First-principles data

Within rVV10, NpSi2 (space group C2/c) ((010)-plane biaxial strain: +3%) is found to have a total magnetic moment per atom of 0.00 μB/atom.

Within BEEF-vdW, FeNi4Zn3 (space group P4/mmm) is found to have a mean atomic volume of 12.1 Å³ per atom.

Hf2NbS3Te3 (space group P3m1) (-3% biaxial strain in the (0001) plane) was studied in r²SCAN, where its density of states within about 0.2 eV of the Fermi energy equals 0.465 states/eV per atom.

Pu3Si2 (space group P4/mbm) was studied in PET-OMat-S (machine-learned potential), where its lowest Γ-point phonon frequency excluding acoustic modes (imaginary reported as negative) equals 32.32 cm-1.

Within PET-MAD-S 1.6 (machine-learned potential), Fr2KGaCl6 (space group Fm-3m) is found to have a bulk modulus B_0 of 23 GPa.

C12H36Cl12O6S6Tc3 (space group P-1) was studied in r²SCAN, where its largest local spin magnetic moment μ_spin equals 2.241 Bohr magnetons.

Within HSE, SiO2 (space group Ia-3d) is found to have a computed band gap of 7.42 eV. When SiO2 (quartz, P3121) is measured, the band gap is 9.0 eV (approximate).

Ga2AlB2As5 (space group Cm) ((010)-plane biaxial strain: -0.5%) was studied in MACE-MPA-0 (machine-learned potential), where its mean atomic volume equals 19.3 Å³ per atom.